First-principles data

* interstitial H near the interface of nitrided SiO2 on 4H-SiC(11-20), 6.8 Å into the 4H-SiC from interface 2, bonded to 1 C at charge +1, bonded to 4 Si at charge -1: HSE06 (remark: one site in one model) net spin moment (charge state -1) 0.00 μB, length of the H atom's shortest bond, to Si (charge state -1) 1.779 Å, intrinsic atomic orbital (IAO) charge of the H atom (charge state -1) -0.31 e
* oxygen vacancy with 2 incorporated hydrogen atoms near the interface of amorphous HfO2 on amorphous InGaZn4O7, z = 0.2 Å into amorphous HfO2, with z = 0 at interface 1: HSE06 (remark: one site in one model; the passivant doesn't stay bonded at the defect; the defect moves or rebonds away from this site) net spin moment (charge state +4) 0.00 μB
* Sb_In defect in a free-standing InSe monolayer: HSE06 (remark: such sites, shapes and spins missed their lab check) net spin moment (charge +2) 0.0 μB, distance from the Sb atom to its nearest neighbour, Se (charge +2) 2.56 Å, Bader charge of the Sb atom (charge +2) 0.81 e, net spin moment (charge +1) 1 μB, distance from the Sb atom to its nearest neighbour, Se (charge +1) 2.59 Å, Bader charge of the Sb atom (charge +1) 0.69 e
* O vacancy with added N near the amorphous Al2O3/amorphous InGaZnO4 interface, z = 2.4 Å into amorphous InGaZnO4, with z = 0 at interface 1: HSE06 (remark: one site in one model) net spin moment (charge state 0) 1 μB, length of the N atom's shortest bond, to Zn (charge state 0) 1.941 Å, intrinsic atomic orbital (IAO) charge of the N atom (charge state 0) -0.81 e, largest Hirshfeld spin of one atom, on N (charge state 0) 0.79 μB
* As-vacancy defect near the Al2O3–In0.5Ga0.5As(001) (cation-terminated) interface, at a depth of 7.9 Å in In0.5Ga0.5As from interface 2 with Al2O3, bottom In0.5Ga0.5As(001) face with cation termination, site with bonds to 2 Ga and 2 In: HSE06 (remark: one site in one model; the defect moves or rebonds away from this site) net spin moment (charge state -3) 0.00 μB, shortest distance across the vacancy, Ga-In (charge state -3) 2.66 Å
* O on As's site in free-standing monolayer arsenene (buckled honeycomb): HSE06 (remark: such sites, shapes and spins missed their lab check) net spin moment (charge -1) 0.0 μB, distance from the O atom to its nearest neighbour, As (charge -1) 1.84 Å, Bader charge of the O atom (charge -1) -1.19 e
* N vacancy near the heterointerface of Al0.25Ga0.75N grown pseudomorphically on GaN(0001), 3.6 Å into the GaN from interface 2 (N-face (000-1) GaN against Al0.25Ga0.75N), site bonded to 4 Ga: HSE06 (remark: one site in one model) net spin moment (charge state -1) 0.00 μB, shortest distance across the vacancy, Ga-Ga (charge state -1) 2.67 Å
* Si_Hf point defect close to the interface of amorphous HfO2 on amorphous InGaZnO4, 2.5 Å from interface 2 in a-HfO2, coordinated by 6 O: HSE06 (remark: one site in one model) net spin moment (charge state +2) 0.00 μB, length of the Si atom's shortest bond, to O (charge state +2) 1.604 Å, intrinsic atomic orbital (IAO) charge of the Si atom (charge state +2) 1.72 e
* interstitial H near the interface of orthorhombic HfO2(100) on amorphous SiO2, 0.8 Å into the amorphous SiO2 from interface 2, bonded to 1 O at charge +1, bonded to 2 Hf at charge -1: HSE06 (remark: one site in one model; its depth differs with its charge) net spin moment (charge state -1) 0.00 μB, length of the H atom's shortest bond, to Hf (charge state -1) 1.954 Å, intrinsic atomic orbital (IAO) charge of the H atom (charge state -1) -0.24 e
* interstitial-type O defect near the boundary of a SiO2 layer on Si3N4, depth of 2.4 Å in amorphous Si3N4 from interface 1, 2 Si neighbor(s) in charge state 0, 2 Si neighbor(s) in charge state -2: HSE06 (remark: one site in one model) net spin moment (charge state -1) 1 μB, length of the O atom's shortest bond, to Si (charge state -1) 1.609 Å, intrinsic atomic orbital (IAO) charge of the O atom (charge state -1) -0.92 e, largest Hirshfeld spin of one atom, on N (charge state -1) 0.66 μB
* SiO2/GaN(1-100) interface with a nearby nitrogen vacancy, 3.4 Å from interface 2 on the GaN side, site with 4 Ga neighbors: HSE06 (remark: one site in one model) net spin moment (charge state +2) 1 μB, shortest distance across the vacancy, Ga-Ga (charge state +2) 3.38 Å, largest Hirshfeld spin of one atom, on Ga (charge state +2) 0.19 μB
* O vacancy with added 2 H near the interface of orthorhombic Hf0.5Zr0.5O2(100) on amorphous SiO2, depth into orthorhombic Hf0.5Zr0.5O2 from interface 1: 0.7 Å: HSE06 (remark: one site in one model; the passivant doesn't stay bonded at the defect; its depth differs with its charge) net spin moment (charge state +3) 1 μB, largest Hirshfeld spin of one atom, on Zr (charge state +3) 0.38 μB